Computed values

| crystal | system | theory | remark | Bader charge of the Al atom [e] | total Bader charge of the ligands [e] | outward displacement of the Al atom [Å] | length of the Al atom's shortest bond to the surface [Å] | number of the Al atom's remaining bonds to the surface |
|---|---|---|---|---|---|---|---|---|
| 6-fold site of α-AlF3(01-12) | top Al atom (originally bonded to 6 F) carrying 2 OH (the surface has 2 F fewer), 1.92 nm² cell | r2SCAN+rVV10 | - | 2.64 | -1.68 | 0.08 | 1.87 | 3 |
| α-Al2O3(0001) slab with a fluorinated surface holding 10.2 F per nm² | top Al atom (originally bonded to 3 F and 3 O) carrying 3 OiPr (the surface has 3 F fewer), in a rebuilt form of the surface, 1.37 nm² cell | r2SCAN+rVV10 | the surface has many rebuilt forms, and lower ones may exist | 2.60 | -2.52 | 0.13 | 1.95 | 3 |